DFT results

Compound & Symmetry & Functional & Result & lab value \\
\hline
Be5Fe & F-43m, no. 216 & r2SCAN & density 3.31 g/cm^3; energy above the convex hull of competing phases 77 meV atom⁻¹; DOS at the Fermi level 0.33 per eV per atom & Be5Fe (phase not stated): density 3.289 g/cm³ (X-ray density) \\
KFe2GeAs & I4mm & r2SCAN & density 4.54 g/cm^3; E_coh 3.52 eV atom⁻¹; DOS at the Fermi level 0.378 per eV per atom & - \\
VBeLiO4 & I-4, no. 82 & r2SCAN & density 2.82 g/cm^3; energy above the convex hull of competing phases 12 meV atom⁻¹; E_coh 5.70 eV atom⁻¹ & - \\
scheelite ThGeO4 & - & r2SCAN & density 7.97 g/cm^3; energy above the convex hull of competing phases -4 meV atom⁻¹; E_coh 6.51 eV atom⁻¹ & density 8.05 g/cm³ (scheelite (α), X-ray density) \\
Na2TlBi5 & I4/mmm & r2SCAN & density 8.95 g/cm^3; energy above the convex hull of competing phases 59 meV atom⁻¹; E_coh 2.10 eV atom⁻¹; DOS at the Fermi level 0.49 per eV per atom & - \\
K2CrBr4 & P4/mmm & r²SCAN+rVV10 & density 3.19 g/cm^3; energy above the convex hull of competing phases 24 meV atom⁻¹; E_coh 3.18 eV atom⁻¹ & - \\
MnNi2Be & Fm-3m & r2SCAN & density 7.09 g/cm^3; energy above the convex hull of competing phases 87 meV atom⁻¹; E_coh 4.37 eV atom⁻¹; DOS at the Fermi level 0.27 per eV per atom & - \\
EuBaLi2Sb2 & P-3m1, no. 164 & r2SCAN & density 5.19 g/cm^3; energy above the convex hull of competing phases 4 meV atom⁻¹; E_coh 3.21 eV atom⁻¹; DOS at the Fermi level 0.08 per eV per atom & - \\
SrCsBr3 & P4/mbm, no. 127 & optB86b-vdW & density 3.82 g/cm^3; energy above the convex hull of competing phases 12 meV atom⁻¹ & - \\
Ir3HfB2 & P6/mmm, no. 191 & r2SCAN & density 16.75 g/cm^3; energy above the convex hull of competing phases 134 meV atom⁻¹; E_coh 7.28 eV atom⁻¹; DOS at the Fermi level 0.36 per eV per atom & - \\
V2TaB4 & Immm, no. 71 & r2SCAN & density 8.52 g/cm^3; energy above the convex hull of competing phases 6 meV atom⁻¹; E_coh 6.86 eV atom⁻¹; DOS at the Fermi level 0.37 per eV per atom & - \\
CuLuSrS3 & Cmcm, no. 63 & r²SCAN+rVV10 & density 5.64 g/cm^3; energy above the convex hull of competing phases -51 meV atom⁻¹; E_coh 5.26 eV atom⁻¹ & - \\
NaCu4S4 & P-3m1 & r2SCAN & density 4.46 g/cm^3; energy above the convex hull of competing phases 8 meV atom⁻¹; E_coh 3.64 eV atom⁻¹; DOS at the Fermi level 0.24 per eV per atom & - \\
YTe3 & P21/m & PBE & density 5.61 g/cm^3; energy above the convex hull of competing phases 115 meV atom⁻¹; E_coh 3.67 eV atom⁻¹; DOS at the Fermi level 0.38 per eV per atom & - \\
Th2OsI2 & R-3m & r²SCAN+rVV10 & density 9.06 g/cm^3; energy above the convex hull of competing phases -63 meV atom⁻¹; E_coh 5.86 eV atom⁻¹; DOS at the Fermi level 0.22 per eV per atom & - \\
Mn2LiN2 & I4/mmm, no. 139 & r2SCAN & density 4.59 g/cm^3; energy above the convex hull of competing phases 34 meV atom⁻¹; E_coh 4.10 eV atom⁻¹; DOS at the Fermi level 0.22 per eV per atom & - \\